Simulation summary

| Crystal | Case | Method | Remark | Sublimation entropy at 298 K and 1 bar [J/(mol K)] |
|---|---|---|---|---|
| sublimation Zn2(C6H14NO)2(Et)2(s) → Zn2(C6H14NO)2(Et)2(g) (C6H14NO has SMILES CC([O-])CCN(C)C) | molecular crystal, space group P-1, 2 formula units per primitive cell | rev-vdW-DF2 | this method missed its lab check on differences between like compounds; probably too high, as the crystal has no thermal expansion or disorder; the volume may be wrong, to judge by measurements | 251 |
| the sublimation 1/4 Cu4(C3F5O2)4(s) → CuC3F5O2(g) (C3F5O2 has SMILES O=C([O-])C(F)(F)C(F)(F)F) | molecular crystal, space group P-1, 2 formula units per primitive cell, an ordered model of a disordered crystal | rev-vdW-DF2 | this method missed its lab check on differences between like compounds; probably too high, as the crystal has no thermal expansion or disorder; the crystal's bond lengths may be wrong, to judge by measurements; a very soft mode may overstate the entropy and pressure | 233 |
| solid Hf(C4H9Se)2(C5H5)2 (C4H9Se has SMILES CC(C)(C)[Se-]) | molecular crystal, space group P41212, 4 formula units per primitive cell, hypothetical packing copied from the Zr analogue | rev-vdW-DF2 | this method missed its lab check on differences between like compounds; probably too high, as the crystal has no thermal expansion or disorder | 238 |
| sublimation Os2(C5HF6N2)2(CO)6(s) → Os2(C5HF6N2)2(CO)6(g) (C5HF6N2 has SMILES FC(F)(F)c1cc(C(F)(F)F)[n-]n1) | molecular crystal, space group P-421m, 2 formula units per primitive cell | rev-vdW-DF2 | this method missed its lab check on differences between like compounds; probably too high, as the crystal has no thermal expansion or disorder | 254 |
| sublimation of W2Br8S2 | molecular crystal, space group P21/c, 2 formula units per primitive cell | rev-vdW-DF2 | this method missed its lab check on differences between like compounds; probably too high, as the crystal has no thermal expansion or disorder; the crystal's vibrations may need more k-points | 224 |
| sublimation 1/2 Al2(C6H11O)2Cl4(s) → AlC6Cl2H11O(g) (C6H11O has SMILES [O-]C1CCCCC1) | molecular crystal, space group P-1, 1 formula unit per primitive cell | rev-vdW-DF2 | this method missed its lab check on differences between like compounds; probably too high, as the crystal has no thermal expansion or disorder | 229 |
| solid-state Lu(C5H5)3 | molecular crystal, space group P212121, 4 formula units per primitive cell, hypothetical packing copied from the Yb analogue | rev-vdW-DF2 | this method missed its lab check on differences between like compounds; probably too high, as the crystal has no thermal expansion or disorder | 204 |
| solid Hf(C11H19O2)4 (C11H19O2 has SMILES CC(C)C(=O)C=C([O-])CC(C)(C)C) | molecular crystal, space group C2/c, 2 formula units per primitive cell | rev-vdW-DF2 | this method missed its lab check on differences between like compounds; probably too high, as the crystal has no thermal expansion or disorder; a very soft mode may overstate the entropy and pressure | 329 |
| sublimation 1/2 Ti2(C6H15NSi)2(NMe2)4(s) → TiC10H27N3Si(g) (C6H15NSi has SMILES CC[Si]([N-2])(CC)CC) | molecular crystal, space group P21/c, 2 formula units per primitive cell | rev-vdW-DF2 | this method missed its lab check on differences between like compounds; probably too high, as the crystal has no thermal expansion or disorder | 281 |
| sublimation Rh2(C11H19N2)4(s) → Rh2(C11H19N2)4(g) (C11H19N2 has SMILES CC(C)(C)c1cc(C(C)(C)C)[n-]n1) | molecular crystal, space group C2/c, 2 formula units per primitive cell | rev-vdW-DF2 | this method missed its lab check on differences between like compounds; probably too high, as the crystal has no thermal expansion or disorder | 259 |
| solid Al(iPr-guan)3 | molecular crystal, space group P-1, 2 formula units per primitive cell, hypothetical packing copied from the In analogue | rev-vdW-DF2 | this method missed its lab check on differences between like compounds; probably too high, as the crystal has no thermal expansion or disorder | 234 |
| crystalline Sc(acac)3 | molecular crystal, space group Pbca, 8 formula units per primitive cell, hypothetical packing copied from the V analogue | rev-vdW-DF2 | this method missed its lab check on differences between like compounds; probably too high, as the crystal has no thermal expansion or disorder; a very soft mode may overstate the entropy and pressure | 290 |
| sublimation Cu2(iPr-amd)2(s) → Cu2(iPr-amd)2(g) | molecular crystal, space group C2/c, 4 formula units per primitive cell | rev-vdW-DF2 | this method missed its lab check on differences between like compounds; probably too high, as the crystal has no thermal expansion or disorder; a very soft mode may overstate the entropy and pressure | 247 |
| solid Al2(tmeda)(Me)6 | molecular crystal, space group P21/c, 2 formula units per primitive cell | rev-vdW-DF2 | this method missed its lab check on differences between like compounds; probably too high, as the crystal has no thermal expansion or disorder; a very soft mode may overstate the entropy and pressure | 260 |
| solid Ga2(C12H18N2O2)(Me)4 (C12H18N2O2 has SMILES CC([O-])=CC(C)=NCCN=C(C)C=C(C)[O-]) | molecular crystal, space group P-1, 1 formula unit per primitive cell, hypothetical packing copied from the Al analogue | rev-vdW-DF2 | this method missed its lab check on differences between like compounds; probably too high, as the crystal has no thermal expansion or disorder | 267 |
| sublimation Ga2(C8H15N2)2(Et)4(s) → Ga2(C8H15N2)2(Et)4(g) (C8H15N2 has SMILES CCC(C)N=C1CCC[N-]1) | molecular crystal, space group P21/c, 2 formula units per primitive cell, hypothetical packing copied from the Al analogue | rev-vdW-DF2 | this method missed its lab check on differences between like compounds; probably too high, as the crystal has no thermal expansion or disorder | 254 |